r²SCAN gives B8 Co1 Cr1(011) surface (P2/m, monoclinic) a work function of 5.0 eV. r²SCAN predicts that the (001) surface of SrLa2Mn3Sn3 (P4/nmm) has a work function of 1.9 eV. r²SCAN gives the (211) surface of Nb12RhGe3 (Fm-3) a work function of 3.9 eV. r2SCAN+rVV10 predicts that Pb1 Te3(210) surface (P4/mmm, tetragonal) has a work function of 4.3 eV. r2SCAN+rVV10 gives Ba6 Bi3 O2(001) surface (I4/mmm, tetragonal) a work function of 3.3 eV. r²SCAN predicts that Cu1 Ga8 Sc2(113) surface (P4/mmm, tetragonal) has a work function of 4.3 eV. r²SCAN gives Lu3 Se2 Si1(150) surface (Immm, orthorhombic) a work function of 3.1 eV. r²SCAN gives Ca5 Rh1 Sm2(0001) surface (R-3m, rhombohedral) a work function of 2.8 eV. LDA gives Mo1 U2(11-22) surface (P6/mmm, hexagonal) a work function of 3.9 eV. r²SCAN predicts that Co1 Ni1(112) surface (I41/amd, tetragonal) has a work function of 5.0 eV. r²SCAN gives the (111) surface of WRuOs (Cmcm) a work function of 4.9 eV. GGA-PBEsol gives the (110) surface of Sc2HfAu6 (I4/mmm) a work function of 4.4 eV. r2SCAN+rVV10 gives Ac5 In1 Te4(310) surface (I4/m, tetragonal) a work function of 2.9 eV. Measurements on PtSi (Pnma) find a work function of 5.4 eV (300 K). r²SCAN gives orthorhombic PtSi(210) surface (Pnma, orthorhombic) a work function of 5.2 eV. r²SCAN gives Li2 Na1 S2 Se4 Zr3(130) surface (Fddd, orthorhombic) a work function of 3.4 eV. r²SCAN gives Al1 Hf2 Si2(110) surface (Immm, orthorhombic) a work function of 4.3 eV. GGA-PBEsol gives Rh5 Si3(041) surface (Pbam, orthorhombic) a work function of 5.0 eV. r²SCAN predicts that Al1 Cu4 Si1(11-2) surface (C2/m, monoclinic) has a work function of 4.7 eV. r²SCAN predicts that Li1 Mn1 N2(110) surface (I-42d, tetragonal) has a work function of 4.3 eV. r²SCAN gives the (211) surface of Nb7Bi (Im-3m) a work function of 4.0 eV. GGA-PBEsol gives Ir2 P1(110) surface (Fm-3m, cubic) a work function of 5.1 eV. r²SCAN predicts that the (100) surface of HfTiN2 (I41/amd) has a work function of 2.4 eV. r²SCAN gives In3 S4(0001) surface (R-3m, rhombohedral) a work function of 5.3 eV. Experimentally, CdTe (F-43m) has a work function of 5.5 eV (p-type, approximate). r2SCAN+rVV10 gives the (331) surface of rock-salt CdTe (Fm-3m) a work function of 5.1 eV. r²SCAN predicts that the (01-12) surface of LaAl2Si2 (P-3m1) has a work function of 4.1 eV. LDA gives the (10-14) surface of LaSn3 (R-3m) a work function of 4.1 eV. r²SCAN predicts that fct CoPt(101) surface has a work function of 5.1 eV. r²SCAN gives the (111) surface of Na2Pd5P3 (C2/c) a work function of 3.5 eV. r²SCAN predicts that N3 Ti4(31-1) surface (C2/m, monoclinic) has a work function of 3.1 eV. r²SCAN gives the (103) surface of Y3As2Se (Immm) a work function of 2.9 eV. r²SCAN gives the (112) surface of BaPd2As2 (P4/mmm) a work function of 3.4 eV. r2SCAN+rVV10 predicts that the (112) surface of InPb2Bi (P4/mmm) has a work function of 3.9 eV.